Relaxed structures from a DFT study of these cases:
- a Si vacancy with added H near the interface of nitrided SiO2 on 4H-SiC(11-20)
- a Si vacancy near the interface of nitrided SiO2 on 4H-SiC(11-20)

They can include metastable forms and reference structures, such as a clean host or a free molecule. Learned potentials proposed many of the starting structures, and made any amorphous part.

A periodic cell (C68H5N12O60Si106, charge +3), relaxed in r2SCAN:
251
Lattice="10.6618 0 0 0 10.0772 0 0.2082 1.0451 27.3764" pbc="T T T"
C 2.708 2.137 0.549
Si 2.624 0.176 0.565
Si 0.928 2.88 0.608
Si 8.007 0.409 0.701
Si 9.925 5.397 0.652
Si 0.923 7.846 0.743
Si 6.184 7.828 0.687
C 6.288 9.701 0.691
Si 6.251 2.866 0.757
Si 4.569 5.3 0.754
N 7.832 2.159 0.906
N 0.85 4.643 0.853
N 6.19 4.616 0.896
N 4.613 7.048 0.908
N 9.999 7.143 0.896
N 0.997 9.608 0.85
C 0.024 2.132 2.126
C 8.922 4.675 2.119
C 7.188 7.181 2.15
C 3.6 9.667 2.123
Si 0.062 0.245 2.155
Si 5.362 0.274 2.182
C 5.333 2.155 2.238
Si 3.559 2.751 2.176
Si 8.891 2.787 2.157
C 3.569 4.648 2.214
Si 1.799 5.283 2.184
Si 7.146 5.299 2.181
C 1.857 7.159 2.213
Si 3.631 7.765 2.19
Si 8.967 7.811 2.163
C 8.946 9.709 2.151
Si 2.709 0.224 3.698
Si 8.059 0.256 3.72
C 2.684 2.123 3.72
C 8.049 2.157 3.746
Si 0.898 2.757 3.703
Si 6.251 2.776 3.748
C 0.921 4.646 3.744
Si 4.474 5.283 3.749
Si 9.801 5.292 3.708
C 9.813 7.188 3.745
Si 0.946 7.801 3.74
Si 6.284 7.809 3.717
C 0.924 9.69 3.737
C 6.27 9.697 3.722
C 6.274 4.667 3.756
C 4.502 7.18 3.766
Si 0.051 0.243 5.274
Si 5.383 0.247 5.262
C 0.04 2.136 5.271
C 5.37 2.139 5.286
Si 3.583 2.757 5.264
Si 8.923 2.768 5.276
C 3.595 4.645 5.289
C 8.93 4.655 5.271
Si 1.811 5.278 5.273
Si 7.147 5.29 5.282
C 1.826 7.172 5.28
C 7.157 7.182 5.28
Si 3.606 7.804 5.284
Si 8.938 7.809 5.276
C 3.6 9.691 5.263
C 8.931 9.693 5.274
C 2.709 2.136 6.821
C 8.04 2.14 6.829
Si 0.929 2.761 6.807
Si 6.261 2.767 6.814
C 0.932 4.646 6.819
C 6.267 4.654 6.828
Si 4.484 5.28 6.822
Si 9.817 5.284 6.81
C 4.487 7.176 6.837
C 9.82 7.177 6.82
Si 0.938 7.802 6.806
Si 6.257 7.812 6.804
C 0.937 9.688 6.823
C 6.266 9.692 6.809
Si 2.714 10.32 6.811
Si 8.047 10.325 6.813
Si 1.821 5.277 8.347
C 1.825 7.172 8.338
Si 5.382 10.33 8.339
C 5.377 2.142 8.357
C 10.707 2.134 8.356
Si 3.599 2.765 8.36
Si 8.932 2.761 8.361
C 8.93 4.648 8.359
C 3.603 4.654 8.367
Si 7.155 5.28 8.36
C 7.152 7.176 8.354
Si 3.604 7.804 8.371
Si 8.927 7.805 8.35
C 3.607 9.69 8.363
C 8.935 9.69 8.36
Si 10.713 10.322 8.362
Si 0.929 7.807 9.848
C 2.71 2.134 9.913
C 8.046 2.139 9.918
Si 0.931 2.751 9.893
Si 6.27 2.765 9.886
C 0.93 4.637 9.883
C 6.272 4.653 9.906
Si 4.496 5.274 9.905
Si 9.815 5.269 9.895
C 4.501 7.176 9.944
C 9.816 7.167 9.877
Si 6.257 7.835 9.895
C 0.946 9.688 9.913
C 6.277 9.706 9.878
Si 2.719 10.323 9.901
Si 8.063 10.324 9.902
C 7.307 7.129 11.253
C 1.8 7.171 11.337
C 10.72 2.128 11.445
C 5.38 2.184 11.433
C 3.612 4.645 11.433
Si 1.825 5.256 11.398
Si 7.16 5.272 11.449
Si 3.547 7.819 11.426
C 8.967 9.704 11.45
Si 5.388 10.339 11.389
Si 8.936 2.743 11.464
Si 3.582 2.761 11.457
C 8.939 4.637 11.463
Si 9.007 7.829 11.462
C 3.61 9.7 11.464
Si 10.743 10.316 11.473
Si 1.026 7.807 12.886
C 6.319 9.988 12.925
Si 0.913 2.713 13.014
Si 6.259 2.796 12.998
C 0.957 4.618 12.964
C 6.264 4.728 13.035
Si 4.437 5.24 13.02
Si 9.869 5.276 12.975
C 9.935 7.168 12.979
Si 2.729 10.348 13.017
Si 8.13 10.294 13.025
C 2.69 2.138 13.052
C 8.037 2.157 13.061
C 3.929 7.056 13.14
C 0.986 9.672 13.087
N 2.348 7.03 13.977
N 10.606 2.009 14.331
N 5.268 2.185 14.313
N 3.523 4.555 14.339
Si 1.957 5.294 14.377
N 9.053 9.594 14.363
Si 5.395 10.52 14.433
Si 3.657 2.833 14.521
Si 7.279 5.374 14.519
N 7.469 7.107 14.456
Si 9.034 7.84 14.49
C 3.679 9.781 14.537
Si 9.033 2.779 14.581
C 9.051 4.688 14.572
Si 10.644 10.338 14.598
H 6.677 7.679 14.719
Si 3.704 7.973 14.683
H 3.191 10.191 15.433
O 6.352 9.981 15.599
O 1.022 5.276 15.698
H 8.446 2.273 15.836
O 6.446 4.892 15.805
O 9.848 7.17 15.751
Si 10.065 5.545 15.946
O 3.159 2.483 16.032
O 4.233 7.389 16.056
O 0.51 9.875 16.079
O 4.183 4.663 17.139
Si 6.481 10 17.203
Si 5.769 5.011 17.261
O 9.629 5.064 17.409
Si 3.367 3.301 17.456
Si 4.738 7.593 17.608
O 7.891 9.362 17.569
O 6.458 1.434 17.692
Si 0.598 9.938 17.737
O 5.924 6.524 17.796
O 5.266 9.104 17.765
O 0.463 1.415 18.11
O 1.926 3.571 18.09
O 2.024 9.359 18.227
O 6.455 3.968 18.26
O 4.267 2.47 18.515
O 3.526 7.311 18.613
O 10.152 9.111 18.588
Si 5.878 2.529 18.715
Si 0.98 2.635 19.026
Si 9.921 5.003 19.015
Si 8.595 9.253 19.027
O 0.477 6.022 19.347
O 10.344 3.501 19.431
Si 2.768 8.512 19.407
O 7.915 7.98 19.745
O 8.64 5.461 19.893
O 8.312 10.544 19.965
O 3.924 9.387 20.1
O 6.355 2.266 20.207
O 1.862 2.12 20.267
O 1.775 7.931 20.535
Si 0.672 6.783 20.774
Si 8.436 6.835 20.757
Si 7.25 1.163 20.987
O 9.895 7.382 21.233
Si 4.578 9.804 21.518
O 6.174 10.121 21.48
Si 2.375 1.829 21.761
O 3.791 1.076 21.907
O 1.058 5.714 21.928
O 7.447 6.608 22.003
O 8.087 1.943 22.131
O 1.196 0.955 22.462
O 4.295 8.588 22.545
O 2.613 3.188 22.613
O 9.688 4.12 22.64
O 7.005 4.202 22.927
Si 8.338 3.274 23.034
Si 0.185 5.151 23.176
Si 6.831 5.78 23.269
O 5.299 6.295 23.546
Si 4.941 7.87 23.834
O 10.186 6.37 23.978
O 6.392 8.528 24.051
Si 1.027 10.83 24.055
Si 2.299 3.386 24.184
O 1.183 4.531 24.28
O 10.139 10.711 24.434
O 1.903 9.567 24.519
O 8.595 2.794 24.571
O 7.681 5.983 24.648
O 1.662 2.039 24.817
O 7.56 10.528 25.031
O 3.596 3.744 25.071
Si 9.084 6.659 25.092
O 4.019 8.205 25.144
O 8.886 8.261 25.058
Si 8.901 1.335 25.178
Si 7.431 8.936 25.183
Si 2.853 9.156 25.747
Si 4.031 4.003 26.587
O 9.505 6.12 26.574
O 6.902 8.399 26.618
O 3.39 10.477 26.613
O 9.177 1.328 26.778
O 5.58 3.482 26.821
H 0.379 3.615 26.762
O 4.089 5.629 26.839
O 1.893 8.358 26.794
H 5.967 11.086 27.166

A periodic cell (C68H5N12O60Si106, net moment 1 μB), relaxed in r2SCAN:
251
Lattice="10.6618 0 0 0 10.0772 0 0.2082 1.0451 27.3764" pbc="T T T"
Si 2.633 0.172 0.595
C 2.722 2.133 0.559
Si 0.946 2.883 0.633
Si 8.014 0.403 0.725
Si 9.949 5.388 0.679
Si 6.195 7.819 0.709
C 6.3 9.692 0.699
Si 6.266 2.856 0.779
N 0.874 4.646 0.85
Si 4.586 5.289 0.774
Si 0.933 7.844 0.769
N 1.003 9.607 0.847
N 7.851 2.154 0.906
N 6.21 4.609 0.895
N 4.621 7.041 0.904
N 10.007 7.139 0.897
C 0.039 2.131 2.13
C 8.932 4.671 2.122
C 3.616 9.662 2.125
Si 0.073 0.242 2.167
Si 5.373 0.267 2.197
C 5.345 2.15 2.242
Si 3.58 2.748 2.199
Si 8.909 2.78 2.173
C 3.58 4.645 2.217
Si 1.817 5.276 2.2
Si 7.162 5.288 2.195
C 1.871 7.157 2.218
C 7.202 7.175 2.151
Si 3.643 7.756 2.205
Si 8.976 7.802 2.178
C 8.96 9.704 2.155
Si 2.716 0.222 3.708
Si 8.066 0.252 3.732
C 2.691 2.122 3.724
C 8.061 2.154 3.748
Si 0.916 2.756 3.719
C 0.932 4.648 3.745
Si 9.819 5.286 3.724
C 9.827 7.188 3.747
Si 6.295 7.802 3.731
C 0.935 9.69 3.737
C 6.283 9.694 3.725
Si 6.269 2.771 3.76
C 6.282 4.664 3.757
Si 4.492 5.278 3.759
C 4.514 7.179 3.763
Si 0.954 7.797 3.752
Si 0.057 0.243 5.28
Si 5.391 0.243 5.269
C 0.047 2.137 5.273
C 5.378 2.139 5.286
Si 3.597 2.755 5.272
Si 8.936 2.765 5.287
C 3.601 4.645 5.287
C 8.936 4.655 5.272
Si 1.823 5.277 5.282
Si 7.161 5.287 5.288
C 1.838 7.174 5.285
C 7.172 7.181 5.274
Si 3.616 7.8 5.287
Si 8.946 7.804 5.284
C 3.611 9.69 5.261
C 8.942 9.693 5.276
C 2.714 2.137 6.817
C 8.045 2.141 6.827
Si 0.937 2.761 6.814
Si 6.268 2.765 6.821
C 0.939 4.649 6.821
C 6.272 4.654 6.825
Si 4.494 5.281 6.823
Si 9.827 5.284 6.815
C 4.5 7.177 6.824
C 9.832 7.178 6.82
Si 0.947 7.801 6.818
Si 6.276 7.803 6.811
C 0.944 9.69 6.824
C 6.274 9.691 6.809
Si 2.719 10.321 6.81
Si 8.052 10.324 6.817
C 1.837 7.176 8.349
C 7.165 7.181 8.346
Si 5.386 10.324 8.344
C 5.379 2.141 8.353
C 10.71 2.137 8.356
Si 3.602 2.764 8.361
Si 8.934 2.762 8.367
C 3.606 4.652 8.36
C 8.936 4.651 8.357
Si 1.829 5.281 8.357
Si 7.162 5.287 8.358
Si 3.612 7.803 8.359
Si 8.941 7.802 8.354
C 3.608 9.693 8.354
C 8.94 9.691 8.359
Si 10.716 10.322 8.367
C 2.709 2.138 9.906
C 8.043 2.139 9.912
Si 0.931 2.758 9.899
Si 6.266 2.773 9.886
C 0.938 4.646 9.894
C 6.275 4.656 9.895
Si 4.498 5.284 9.897
Si 9.823 5.277 9.898
C 4.507 7.182 9.899
C 9.834 7.173 9.884
Si 0.945 7.799 9.879
Si 6.281 7.808 9.884
C 0.944 9.688 9.915
C 6.276 9.695 9.877
Si 2.718 10.322 9.9
Si 8.055 10.322 9.903
C 10.71 2.131 11.44
C 5.375 2.18 11.417
Si 3.586 2.774 11.449
C 8.929 4.638 11.446
C 3.616 4.654 11.429
Si 1.833 5.274 11.424
Si 7.156 5.283 11.437
C 1.829 7.181 11.4
C 7.213 7.162 11.38
Si 3.617 7.814 11.431
Si 8.974 7.805 11.426
C 3.607 9.708 11.446
C 8.948 9.693 11.445
Si 5.383 10.348 11.388
Si 8.926 2.748 11.463
Si 10.725 10.312 11.473
H 6.686 7.543 12.267
C 6.29 9.964 12.935
C 8.034 2.14 13.048
C 2.673 2.151 13.038
Si 0.9 2.725 13.008
Si 6.252 2.779 12.989
C 0.938 4.633 12.976
C 6.275 4.69 13.019
Si 4.472 5.287 12.998
Si 9.847 5.275 12.962
C 4.34 7.121 13.002
C 9.882 7.167 12.96
Si 1 7.795 12.968
Si 2.716 10.345 13.004
Si 8.095 10.295 13.018
C 0.962 9.679 13.075
N 2.013 7.122 14.248
N 10.597 1.999 14.326
N 5.223 2.197 14.29
N 3.491 4.627 14.321
Si 1.892 5.377 14.411
N 9.032 9.58 14.358
Si 5.346 10.511 14.403
Si 9.017 2.754 14.549
Si 3.633 2.888 14.48
Si 7.262 5.338 14.494
N 7.39 7.091 14.509
Si 8.978 7.821 14.459
Si 3.602 7.854 14.509
C 3.66 9.714 14.493
C 9.025 4.643 14.558
Si 10.622 10.33 14.567
H 3.142 10.075 15.393
O 6.35 10.135 15.597
O 0.943 5.148 15.736
H 8.438 2.248 15.813
O 6.479 4.856 15.825
O 9.714 7.115 15.765
Si 10.005 5.49 15.925
O 4.169 7.33 15.932
O 3.125 2.52 16.003
O 0.464 9.889 16.083
O 4.161 4.67 17.136
Si 5.747 5.023 17.238
Si 6.415 10.011 17.175
Si 3.335 3.312 17.421
O 9.552 5.045 17.414
Si 4.661 7.585 17.446
O 5.167 9.105 17.648
O 7.802 9.332 17.584
O 5.865 6.547 17.749
Si 0.552 9.96 17.718
O 6.432 1.401 17.802
O 0.416 1.434 18.124
O 1.907 3.58 18.1
O 6.402 3.989 18.285
O 1.975 9.41 18.26
O 4.222 2.481 18.505
O 3.462 7.32 18.497
O 10.099 9.14 18.579
Si 5.827 2.549 18.734
Si 0.954 2.651 19.022
Si 9.882 5.009 18.996
Si 8.542 9.273 19.013
O 0.443 6.031 19.321
Si 2.761 8.498 19.35
O 10.326 3.521 19.452
O 7.9 8.01 19.789
O 8.625 5.478 19.913
O 8.27 10.576 19.951
O 3.945 9.324 20.072
O 6.294 2.308 20.246
O 1.824 2.138 20.28
O 1.793 7.902 20.506
Si 0.668 6.779 20.745
Si 8.439 6.855 20.771
Si 7.211 1.189 20.974
O 9.906 7.393 21.234
Si 4.566 9.774 21.489
O 6.155 10.129 21.474
Si 2.357 1.823 21.757
O 3.756 1.036 21.864
O 1.046 5.704 21.903
O 7.467 6.622 22.031
O 8.065 1.952 22.125
O 1.18 0.961 22.474
O 4.302 8.573 22.539
O 2.643 3.163 22.626
O 9.691 4.107 22.642
O 7.011 4.212 22.935
Si 8.334 3.271 23.036
Si 0.187 5.149 23.165
Si 6.844 5.789 23.29
O 5.307 6.297 23.555
Si 4.942 7.873 23.843
O 10.181 6.361 23.971
O 6.394 8.527 24.056
Si 1.027 10.835 24.071
Si 2.318 3.386 24.195
O 1.206 4.54 24.252
O 10.139 10.712 24.439
O 1.916 9.579 24.523
O 8.593 2.786 24.568
O 7.692 5.978 24.667
O 1.652 2.052 24.821
O 8.889 8.256 25.045
O 7.563 10.522 25.011
O 3.607 3.741 25.085
Si 9.099 6.656 25.113
O 4.012 8.214 25.139
Si 8.899 1.33 25.192
Si 7.434 8.933 25.195
Si 2.855 9.167 25.771
Si 4.045 3.994 26.616
O 9.537 6.122 26.578
O 6.909 8.399 26.622
O 3.395 10.488 26.613
O 9.171 1.316 26.78
O 5.597 3.476 26.827
H 0.41 3.618 26.776
O 4.112 5.622 26.841
O 1.888 8.366 26.795
H 5.97 11.084 27.184

A periodic cell (C68H5N12O60Si106, charge +2, net moment 1 μB), relaxed in r2SCAN:
251
Lattice="10.6618 0 0 0 10.0772 0 0.2082 1.0451 27.3764" pbc="T T T"
C 2.714 2.133 0.548
Si 2.627 0.172 0.569
Si 0.935 2.881 0.612
Si 8.008 0.405 0.703
Si 9.934 5.39 0.657
Si 0.925 7.842 0.745
Si 6.187 7.822 0.688
C 6.292 9.696 0.688
Si 6.257 2.86 0.761
N 0.86 4.643 0.843
Si 4.576 5.293 0.757
N 0.999 9.605 0.844
N 7.84 2.155 0.901
N 6.198 4.611 0.889
N 4.615 7.043 0.902
N 10.001 7.139 0.89
C 0.029 2.13 2.122
C 8.924 4.672 2.115
C 7.192 7.177 2.142
C 3.605 9.663 2.119
C 8.95 9.705 2.148
Si 0.064 0.243 2.151
Si 5.365 0.27 2.179
C 5.336 2.152 2.234
Si 3.565 2.748 2.18
Si 8.896 2.782 2.158
C 3.571 4.646 2.209
Si 1.803 5.277 2.182
Si 7.151 5.292 2.179
C 1.862 7.157 2.209
Si 3.633 7.758 2.188
Si 8.969 7.805 2.161
Si 2.709 0.223 3.693
Si 8.059 0.254 3.717
C 2.683 2.121 3.716
C 8.052 2.155 3.742
Si 0.9 2.755 3.704
Si 6.252 2.773 3.748
C 0.923 4.646 3.737
Si 4.476 5.279 3.746
Si 9.803 5.288 3.708
C 9.816 7.186 3.74
Si 0.946 7.797 3.734
Si 6.287 7.805 3.714
C 0.926 9.688 3.732
C 6.272 9.695 3.718
C 6.275 4.666 3.751
C 4.504 7.178 3.76
Si 0.05 0.244 5.268
Si 5.384 0.245 5.259
C 5.369 2.139 5.282
C 10.7 2.136 5.266
Si 3.581 2.755 5.263
Si 8.919 2.768 5.277
C 3.594 4.644 5.284
C 8.929 4.655 5.266
Si 1.808 5.276 5.27
Si 7.145 5.29 5.279
C 1.827 7.172 5.274
C 7.159 7.181 5.269
Si 3.607 7.801 5.28
Si 8.938 7.806 5.272
C 3.6 9.689 5.259
C 8.93 9.693 5.271
C 2.706 2.136 6.816
C 8.037 2.142 6.824
Si 0.922 2.761 6.806
Si 6.254 2.767 6.816
C 0.929 4.647 6.813
C 6.264 4.654 6.823
Si 4.48 5.28 6.82
Si 9.811 5.286 6.81
C 4.489 7.175 6.83
C 9.818 7.178 6.816
Si 0.937 7.801 6.801
Si 6.264 7.808 6.803
C 0.933 9.688 6.818
C 6.263 9.693 6.805
Si 2.712 10.319 6.807
Si 8.043 10.326 6.811
Si 1.815 5.278 8.345
C 1.826 7.173 8.331
C 7.145 7.182 8.343
Si 8.922 7.804 8.349
Si 5.38 10.327 8.342
C 5.372 2.141 8.353
C 10.701 2.136 8.35
Si 3.593 2.763 8.359
Si 8.922 2.763 8.364
C 3.598 4.653 8.362
C 8.925 4.651 8.355
Si 7.147 5.288 8.36
Si 3.602 7.802 8.366
C 3.601 9.689 8.358
C 8.929 9.691 8.356
Si 10.706 10.323 8.358
Si 0.918 7.803 9.837
C 2.703 2.133 9.907
C 8.039 2.14 9.915
Si 0.922 2.751 9.891
Si 6.26 2.77 9.888
C 0.922 4.638 9.878
C 6.267 4.653 9.901
Si 4.492 5.276 9.902
Si 9.806 5.277 9.896
C 4.498 7.176 9.937
C 9.817 7.174 9.876
Si 6.266 7.824 9.894
C 0.937 9.688 9.907
C 6.269 9.701 9.879
Si 2.711 10.321 9.899
Si 8.052 10.324 9.903
C 7.278 7.13 11.281
C 1.795 7.171 11.328
C 10.711 2.127 11.439
C 5.371 2.174 11.425
C 3.603 4.644 11.428
Si 1.818 5.257 11.393
Si 7.149 5.284 11.448
Si 3.542 7.819 11.418
Si 8.989 7.819 11.446
C 8.952 9.7 11.448
Si 5.384 10.34 11.396
Si 3.582 2.76 11.451
Si 8.925 2.751 11.466
C 8.929 4.641 11.456
C 3.602 9.698 11.458
Si 10.726 10.314 11.467
Si 1.015 7.807 12.873
C 6.295 9.932 12.937
C 2.68 2.136 13.045
Si 0.903 2.709 13.006
Si 6.251 2.794 12.99
C 0.946 4.617 12.958
C 6.251 4.722 13.03
Si 4.429 5.235 13.014
Si 9.857 5.281 12.967
C 9.931 7.171 12.975
Si 2.72 10.345 13.01
Si 8.101 10.303 13.018
C 8.031 2.156 13.054
C 3.921 7.053 13.135
C 0.976 9.67 13.08
N 2.342 7.029 13.966
H 6.659 7.643 14.138
N 10.598 2.004 14.325
N 5.255 2.182 14.301
N 3.51 4.553 14.336
Si 1.946 5.296 14.366
N 9.035 9.592 14.355
Si 5.383 10.517 14.422
Si 3.651 2.83 14.508
Si 7.268 5.365 14.51
N 7.446 7.092 14.452
Si 9.005 7.837 14.476
C 3.667 9.779 14.536
Si 9.02 2.777 14.561
C 9.042 4.682 14.566
Si 10.625 10.332 14.584
Si 3.693 7.972 14.678
H 3.171 10.187 15.428
O 6.34 10.024 15.608
O 1.008 5.292 15.689
H 8.44 2.272 15.823
O 6.461 4.852 15.809
O 9.79 7.158 15.752
Si 10.045 5.54 15.93
O 3.152 2.48 16.025
O 4.186 7.384 16.065
O 0.491 9.871 16.074
O 4.184 4.657 17.136
Si 6.475 10.001 17.199
Si 5.772 5.002 17.25
Si 3.366 3.296 17.443
O 9.631 5.055 17.404
Si 4.735 7.587 17.595
O 7.886 9.361 17.569
O 6.465 1.423 17.732
Si 0.592 9.932 17.725
O 5.922 6.518 17.778
O 5.264 9.096 17.761
O 0.473 1.407 18.114
O 1.928 3.57 18.087
O 2.016 9.342 18.216
O 6.444 3.971 18.276
O 4.26 2.466 18.512
O 3.541 7.308 18.627
O 10.147 9.116 18.592
Si 5.87 2.531 18.725
Si 0.986 2.633 19.022
Si 9.924 4.999 19.003
Si 8.589 9.256 19.022
O 0.48 6.019 19.342
O 10.35 3.499 19.431
Si 2.768 8.508 19.4
O 7.916 7.982 19.748
O 8.646 5.46 19.889
O 8.305 10.546 19.966
O 3.909 9.402 20.098
O 6.341 2.275 20.224
O 1.867 2.124 20.269
O 1.777 7.928 20.533
Si 0.674 6.78 20.768
Si 8.44 6.833 20.752
Si 7.243 1.165 20.986
O 9.898 7.379 21.23
Si 4.573 9.803 21.514
O 6.169 10.12 21.478
Si 2.376 1.831 21.762
O 3.789 1.074 21.918
O 1.059 5.711 21.925
O 7.453 6.603 21.999
O 8.086 1.941 22.131
O 1.194 0.959 22.461
O 4.297 8.581 22.535
O 2.616 3.188 22.616
O 9.692 4.116 22.64
O 7.009 4.201 22.927
Si 8.34 3.271 23.034
Si 0.187 5.15 23.175
Si 6.836 5.779 23.268
O 5.303 6.294 23.54
Si 4.942 7.869 23.83
O 10.185 6.369 23.974
O 6.393 8.526 24.044
Si 1.028 10.83 24.055
Si 2.303 3.387 24.188
O 1.188 4.534 24.277
O 10.14 10.709 24.429
O 1.909 9.569 24.514
O 8.598 2.79 24.57
O 7.685 5.982 24.646
O 1.659 2.042 24.815
O 7.561 10.525 25.017
O 3.601 3.741 25.073
Si 9.088 6.658 25.096
O 4.017 8.206 25.135
O 8.886 8.259 25.052
Si 8.902 1.33 25.178
Si 7.43 8.934 25.18
Si 2.855 9.157 25.749
Si 4.038 3.997 26.593
O 9.513 6.118 26.572
O 6.899 8.398 26.611
O 3.392 10.478 26.607
O 9.176 1.317 26.774
O 5.588 3.476 26.82
H 0.391 3.609 26.764
O 4.098 5.623 26.835
O 1.891 8.359 26.787
H 5.968 11.083 27.167
